Calculated properties

strontium orthotitanate (001) covered by nickel (111) by r²SCAN+rVV10 with HSE06 band edges → Ec − EF at the interface 0.863 eV
film of ScPt3 (111) [Pm-3m] on lithium peroxide (0001) [P6_3/mmc] by r²SCAN+rVV10 with HSE06 band edges (remark: this method failed a lab check: a barrier's change between two metals on one substrate) → Ec − EF at the interface 3.23 eV, EF − Ev at the interface 1.13 eV
P63/mmc PtSb(10-10) on I41/a BaWO4(001) by r²SCAN+rVV10 with HSE06 band edges (remark: this method failed a lab check: a barrier's change between two metals on one substrate) → Ec − EF at the interface 2.70 eV, EF − Ev at the interface 3.52 eV
La-terminated lanthanum oxyorthosilicate (010) covered by chromium (110) by r²SCAN+rVV10 with HSE06 band edges → Ec − EF at the interface 2.05 eV
film of Ba3SnO (110) [Pm-3m] on magnesium aluminate (110) [Fd-3m] by r²SCAN+rVV10 with HSE06 band edges (remark: this method failed a lab check: a barrier's change between two metals on one substrate) → Ec − EF at the interface 1.82 eV, EF − Ev at the interface 5.45 eV
film of zirconium diboride (11-20) [P6/mmm] on tantalum(V) nitride (110) [Cmcm] by r²SCAN+rVV10 with HSE06 band edges (remark: this method failed a lab check: a barrier's change between two metals on one substrate) → Ec − EF at the interface 0.515 eV, EF − Ev at the interface 1.72 eV
film of TiAlN2 (001) [P4/mmm] [rock salt (100)] on boron subarsenide (10-11) [R-3m] by r²SCAN+rVV10 with HSE06 band edges (remark: this method failed a lab check: a barrier's change between two metals on one substrate) → Ec − EF at the interface 1.68 eV, EF − Ev at the interface 1.71 eV
P63/mmc Ru(10-11) on P4/ncc Sr3SiO5(110) by r²SCAN+rVV10 with HSE06 band edges (remark: this method failed a lab check: a barrier's change between two metals on one substrate) → Ec − EF at the interface 3.24 eV, EF − Ev at the interface 2.37 eV
nickel monosilicide on a SiGe (110) substrate by r²SCAN with HSE06 band edges → Ec − EF at the interface 0.635 eV, EF − Ev at the interface 0.400 eV
film of yttrium dodecaboride (110) [Fm-3m] on chromia (01-12) [R-3c] by r²SCAN+rVV10 with HSE06 band edges (remark: this method failed a lab check: a barrier's change between two metals on one substrate) → Ec − EF at the interface 1.59 eV, EF − Ev at the interface 2.96 eV
Pm-3m ScPt3(100) on Fm-3m CaF2(110), fit 4 by r²SCAN+rVV10 with HSE06 band edges (remark: this method failed a lab check: a barrier's change between two metals on one substrate) → Ec − EF at the interface 2.81 eV, EF − Ev at the interface 6.69 eV
film of niobium (110) [Im-3m] on aluminum tetraoxycarbide (010) [Cmc2_1] by r²SCAN+rVV10 with HSE06 band edges (remark: this method failed a lab check: a barrier's change between two metals on one substrate) → Ec − EF at the interface 1.57 eV, EF − Ev at the interface 3.64 eV
film of Ti2AlC (0001) [P6_3/mmc] on zinc sulfide (110) [F-43m] by r²SCAN+rVV10 with HSE06 band edges (remark: this method failed a lab check: a barrier's change between two metals on one substrate) → Ec − EF at the interface 0.735 eV, EF − Ev at the interface 2.67 eV
Fm-3m DyH2(111) on P-4m2 InGaSb2(112) [zincblende (110)], fit 3 by r²SCAN+rVV10 with HSE06 band edges (remark: this method failed a lab check: a barrier's change between two metals on one substrate; 4f levels left out) → Ec − EF at the interface -0.0465 eV, EF − Ev at the interface 0.159 eV
film of ScPt (110) [Pm-3m] on neodymium gallate (001) [Pnma] by r²SCAN+rVV10 with HSE06 band edges (remark: this method failed a lab check: a barrier's change between two metals on one substrate; 4f levels left out) → Ec − EF at the interface 1.77 eV, EF − Ev at the interface 3.91 eV
film of copper (100) [Fm-3m] on distrontium germanide (001) [Pnma] by r²SCAN+rVV10 with HSE06 band edges (remark: this method failed a lab check: a barrier's change between two metals on one substrate) → Ec − EF at the interface 0.351 eV, EF − Ev at the interface 0.433 eV
film of nickel germanide (001) [Pnma] on boron nitride (0001) [P6_3/mmc] by r²SCAN+rVV10 with HSE06 band edges (remark: this method failed a lab check: a barrier's change between two metals on one substrate) → Ec − EF at the interface 2.83 eV, EF − Ev at the interface 2.69 eV
a-Nb0.8Zr0.2O2.4 on top of 4H-SiC by r²SCAN with hybrid band edges (remark: a learned potential made the glass; this method failed a lab check: barrier for electrons) → CBO (Nb0.8Zr0.2O2.4 relative to 4H-SiC) -0.289 eV
Pd on Ge(001) by r²SCAN with HSE06 band edges → Ec − EF at the interface 0.588 eV, EF − Ev at the interface 0.0651 eV; vs experiment: Pd on Ge: Schottky barrier for electrons 0.529 eV (single crystal, (111) face, 2.5e+15 carriers per cm³, 298 K, Sb-doped n-type, mean of Gaussian distribution over contacts, effective barrier from non-ideal diodes, I-V)
Im-3m Nb(110) on Pmc21 AlInN2(010) [wurtzite (10-10)], fit 4 by r²SCAN+rVV10 with HSE06 band edges (remark: this method failed a lab check: a barrier's change between two metals on one substrate) → Ec − EF at the interface 0.475 eV, EF − Ev at the interface 2.04 eV
film of titanium diboride (10-12) [P6/mmm] on silver gallium telluride (110) [I-42d] by r²SCAN+rVV10 with HSE06 band edges (remark: this method failed a lab check: a barrier's change between two metals on one substrate) → Ec − EF at the interface 0.362 eV, EF − Ev at the interface 0.697 eV
lithium oxide (111) covered by copper (111) by r²SCAN+rVV10 with HSE06 band edges → Ec − EF at the interface 5.10 eV
amorphous Al2Be2O5 on GaN by r²SCAN with hybrid band edges (remark: a learned potential made the glass; this method failed a lab check: barrier for electrons) → CBO (Al2Be2O5 relative to GaN) 2.78 eV
film of niobium nitride (100) [Fm-3m] on RbLaSe2 (10-14) [R-3m] by r²SCAN+rVV10 with HSE06 band edges (remark: this method failed a lab check: a barrier's change between two metals on one substrate) → Ec − EF at the interface 0.650 eV, EF − Ev at the interface 2.22 eV